Na4P3 [Cmcm]
functional: r²SCAN
imaginary dielectric function ε2 (interband only) at 0.5 eV: 0.92
imaginary dielectric function ε2 (interband only) at 0.75 eV: 0.36
imaginary dielectric function ε2 (interband only) at 1 eV: 1.0
imaginary dielectric function ε2 (interband only) at 1.25 eV: 1.0
imaginary dielectric function ε2 (interband only) at 1.5 eV: 3.4
imaginary dielectric function ε2 (interband only) at 2 eV: 2.1

trigonal Al2 Fe1 O1 Ti4 [P-3m1]
functional: r²SCAN
cell volume per atom: 14.1 Å^3/atom

tetragonal Bi1 Ge2 Ti5 [I4/mcm]
functional: r²SCAN
bulk elastic modulus: 126 GPa

tetragonal O1 Pu1 Se1 [P4/nmm]
functional: r2SCAN shifted to the HSE06 gap
long-wavelength refractive index: 4.57
high-frequency dielectric constant: 20.8
refractive index at a wavelength of 589 nm: 3.01
birefringence in the long-wavelength limit: 1.067
double refraction for 589 nm light: 0.601
direct absorption edge (α = 1 μm⁻¹): 0.59 eV

rhombohedral Bi1 Lu1 O3 [R-3]
functional: r²SCAN
mean Bader charge on lutetium atoms: 2.19 e
mean Bader charge on bismuth atoms: 1.89 e
mean Bader charge on oxygen atoms: -1.36 e

V4Mo2Al3 [C2/m]
functional: r²SCAN
log-log slope of magnetic moment versus volume: 9.15
K: 147 GPa

cubic Cd1 Te4 Zn3 [P-43m]
functional: r2SCAN+rVV10
Te 5p electron count per atom (filled states): 5.1
occupied Te 5p band centre relative to the VBM: -2.35 eV

trigonal C1 Cl2 Hf2 [P-3m1]
functional: r2SCAN+rVV10
ΔHf: -1.73 eV per atom

tetragonal Rh1 Ta1 Ti1 V1 [P4mm]
functional: r²SCAN
bulk elastic modulus: 176 GPa

monoclinic In8 Sn2 Zn1 [C2/m]
functional: r²SCAN
remark: elastically unstable
stiffness coefficient c46: -0.7 GPa

monoclinic H1 Se2 Te1 [C2/m]
functional: r2SCAN+rVV10
imaginary dielectric function ε2 (interband only) at 0.5 eV: 20
imaginary dielectric function ε2 (interband only) at 0.75 eV: 13
imaginary dielectric function ε2 (interband only) at 1 eV: 6.0
imaginary dielectric function ε2 (interband only) at 1.25 eV: 4.4
imaginary dielectric function ε2 (interband only) at 1.5 eV: 5.6
imaginary dielectric function ε2 (interband only) at 2 eV: 5.2

rhombohedral Cs3 Np1 Pr3 S8 [R-3m]
functional: r2SCAN+rVV10
ΔHf: -2.06 eV per atom

tetragonal Ag1 Al3 La1 [I4mm]
functional: r²SCAN
shear modulus: 47.0 GPa
Young modulus: 118 GPa
Poisson ratio: 0.26
density ρ: 5.16 g/cm^3
K: 81.9 GPa
A^U: 0.36

hexagonal Pb1 Yb2 [P6₃/mmc]
functional: r²SCAN
shear modulus: 25.9 GPa
Young modulus: 64.2 GPa
Poisson ratio: 0.24
density ρ: 10.5 g/cm^3
K: 40.5 GPa
A^U: 0.32

MgCo2Ge [Fm-3m]
functional: r²SCAN
intensity reflection coefficient at 450 nm: 46 %
intensity reflection coefficient at 550 nm: 56 %
intensity reflection coefficient at 633 nm: 55 %
intensity reflection coefficient at 650 nm: 55 %

orthorhombic Au5 Ba1 Sn2 [Immm]
functional: r²SCAN
plasma frequency ωp: 4.50 eV
root-mean-square Fermi velocity: 7.05 ×10⁵ m/s
bulk resistivity × electron mean free path: 18.4 ×10⁻¹⁶ Ω m²
minimum plasma frequency: 4.01 eV
maximum plasma energy ħω_p: 4.83 eV
ρ0λ along the best axis: 16.9 ×10⁻¹⁶ Ω m²

tetragonal As4 Cu3 Rh1 Sr2 [P-4m2]
functional: r²SCAN
cell volume per atom: 18.7 Å^3/atom

orthorhombic Mo2 Si1 V1 [Ama2]
functional: r²SCAN
CIELAB lightness L*: 82
colour parameter a*: 0.00
CIELAB yellow-blue coordinate b*: 2
C*ab: 2

triclinic C₂₀H₁₄N₂O₈ [P-1]
functional: r2SCAN+rVV10
computed band gap: 1.16 eV

monoclinic Rb2 Sc2 Se6 U1 [C2/m]
functional: HSE
computed smallest direct band-gap energy Eg,dir: 2.42 eV

orthorhombic Ba5 Sb4 [Cmce]
functional: r2SCAN+rVV10
ΔHf: -1.32 eV per atom

tetragonal F10 Fr4 Mn3 [I4/mmm]
functional: r2SCAN+U
net magnetization: 0.00 μB/atom

hexagonal Au2 Ca3 Pb3 [P-62m]
functional: r²SCAN
ρλ along the worst axis: 24.4 ×10⁻¹⁶ Ω m²

monoclinic Cu2 Rh1 Sc8 [C2/m]
functional: r²SCAN
stiffness coefficient c44: 48.9 GPa
stiffness coefficient c55: 22.6 GPa
stiffness coefficient c66: 50.8 GPa
stiffness coefficient c15: -2.1 GPa
stiffness coefficient c25: 0.8 GPa
stiffness coefficient c35: -4.5 GPa